Calculated properties

When P for Ge in the film (site 4, with 2 Ti, 3 Ge and 1 Si as neighbours) at a contact of amorphous Ti0.33(Si,Ge)0.67 on Si0.5Ge0.5, sample 4 is calculated with r²SCAN (VASP, relaxed), the segregation energy relative to the bulk is -0.697 eV, the change in electron barrier height (ΔΦB,n) is -0.057 eV and the change in volume relative to the undoped structure is -3.15 Å3.

We ran HSE06 with spin–orbit coupling on In for Si in plane 1 (site 1, with 3 Ti, 2 Ge and 1 Si as neighbours) at a contact of amorphous Ti0.62(Si,Ge)0.38 on Si0.5Ge0.5, sample 3 and found that its segregation energy relative to the bulk is -1.25 eV and its change in electron barrier height (ΔΦB,n) is -0.0839 eV.

We ran r²SCAN (our DFT code, unrelaxed) on substitutional Se on Si site 2 (4 Si neighbors) in the film of the amorphous Ti0.50Si0.50/Si contact (sample 18) and found that its segregation energy relative to the bulk is -0.932 eV and its change in electron barrier height (ΔΦB,n) is -0.723 eV.

We ran HSE06 (VASP, unrelaxed) on substitutional P on Si site 3 (4 Ti and 2 Si neighbors) in layer 1 of the a-Ti0.50Si0.50/Si interface (sample 7) and found that its segregation energy relative to the bulk is -1.21 eV and its change in electron barrier height (ΔΦB,n) is -0.127 eV.

When Ga for Si in the film (site 8, with 9 Ti as neighbours) at a contact of amorphous Ti0.62(Si,Ge)0.38 on Si0.5Ge0.5, sample 2 is calculated with PET-MAD (a learned potential, unrelaxed), the segregation energy relative to the bulk is 0.558 eV.

When a-Ti0.50Si0.50/Si interface model 1 with Ga_Si in plane 5 (site 2, 4 Si in the first shell) is calculated with HSE06 with spin–orbit coupling, the segregation energy relative to the bulk is -0.807 eV and the change in electron barrier height (ΔΦB,n) is 0.856 eV.

When the Se-on-Ge defect in atomic layer 3 (site 7, next to 2 Ge and 2 Si atoms) of the Si0.5Ge0.5/amorphous Ti0.50(Si,Ge)0.50 junction, wide sample 7 is calculated with r²SCAN (VASP, relaxed), the segregation energy relative to the bulk is -1.34 eV, the change in electron barrier height (ΔΦB,n) is -0.350 eV and the change in volume relative to the undoped structure is 11.2 Å3.

We ran PET-MAD (a learned potential, unrelaxed) on a-Ti0.50(Si,Ge)0.50/Si0.5Ge0.5 interface model 2 with Al_Ge in plane 2 (site 1, first shell of 2 Ge and 2 Si) and found that its segregation energy relative to the bulk is -0.427 eV.